Calculated properties

Task: estimate the DFT (r2SCAN) result for SrAu2Ge2 (I4/mmm) (remark: without LO-TO splitting).
Answer: top zone-centre optical mode 217 cm-1

Q: What does r2SCAN+U give for orthorhombic TmCrO3?
A: The mean on-site interatomic force constant (IFC) for Tm is 239 N/m, the mean on-site interatomic force constant (IFC) for Cr is 387 N/m and the mean on-site interatomic force constant (IFC) for O is 219 N/m.

Q: What does r2SCAN with spin–orbit coupling give for mobile holes (h⁺) in MgSb2F12 (P-1) (remark: The holes are so heavy that they may hop rather than move in bands, which the calculation assumes)?
A: The thermopower at 600 K for a doping level of 1e+18 cm⁻³ is 890 uV/K, the thermopower at 600 K for a doping level of 1e+19 cm⁻³ is 692 uV/K, the thermopower at 600 K for a doping level of 1e+20 cm⁻³ is 493 uV/K and the thermopower at 600 K for a doping level of 1e+21 cm⁻³ is 296 uV/K.

Q: What does PBEsol with spin–orbit coupling give for CaIrGe3 (I4mm)?
A: The transition temperature T_c calculated with μ* set to 0.10 is 1.2 K and the transition temperature T_c calculated with μ* set to 0.16 is 0.31 K.

Task: estimate the DFT (r2SCAN) result for Ba2SrV2O8 (R-3m) (remark: has imaginary modes; without LO-TO splitting).
Answer: top zone-centre optical mode 902 cm-1

Q: What does DFT (r2SCAN) give for Cs2ZnH4 (Pnma)?
A: The H rms displacement from equilibrium along a, ⟨u_a²⟩^(1/2), at 298 K is 0.221 Å, the rms displacement of H along the b axis at 298 K is 0.220 Å and the H c-axis RMS displacement at 298 K is 0.224 Å.

Task: estimate the r2SCAN+U result for ZnFeSi2O6 (C2/c).
Answer: Si rms displacement from equilibrium along a, ⟨u_a²⟩^(1/2), at 298 K 0.067 Å, rms displacement of Si along the b axis at 298 K 0.073 Å, Si c-axis RMS displacement at 298 K 0.063 Å, O rms displacement from equilibrium along a, ⟨u_a²⟩^(1/2), at 298 K 0.086 Å, rms displacement of O along the b axis at 298 K 0.096 Å and O c-axis RMS displacement at 298 K 0.082 Å

Task: estimate the DFT (r2SCAN) result for Na2Ti2As2O (I4/mmm).
Answer: rms atomic displacement of sodium per Cartesian direction at 298 K 0.127 Å, rms atomic displacement of titanium per Cartesian direction at 298 K 0.084 Å, rms atomic displacement of arsenic per Cartesian direction at 298 K 0.085 Å and rms atomic displacement of oxygen per Cartesian direction at 298 K 0.092 Å

Task: estimate the DFT (r2SCAN) result for the 3d core orbital of strontium in Sr4PdO6 (R-3c) (reference: strontium, in space group 225).
Answer: E_B referred to the valence-band maximum (VBM) 131.32 eV, core-level shift (CLS) -2.88 eV, initial-state CLS -4.38 eV and relaxation contribution to the binding energy shift 1.50 eV

Q: What does r2SCAN+rVV10 give for Cs2Pd3S4 (Fmmm)?
A: The rms atomic displacement of cesium per Cartesian direction at 0 K is 0.048 Å, the rms atomic displacement of palladium per Cartesian direction at 0 K is 0.040 Å and the rms atomic displacement of sulfur per Cartesian direction at 0 K is 0.053 Å.

Q: What does DFT (r2SCAN) give for YBiO4 (P2/c)?
A: The optical dielectric constant is 5.51, the ε_ion is 17.6, the refractive index is 2.35, the birefringence is 0.116, the normal-incidence reflectance below the band gap is 0.162 and the α_el is 11.3 Å³ per formula unit.

Task: estimate the DFT (r2SCAN) result for MgGa2SiAs4 (I-42m).
Answer: mean on-site interatomic force constant (IFC) for Mg 109 N/m, mean on-site interatomic force constant (IFC) for Ga 139 N/m, mean on-site interatomic force constant (IFC) for Si 211 N/m and mean on-site interatomic force constant (IFC) for As 170 N/m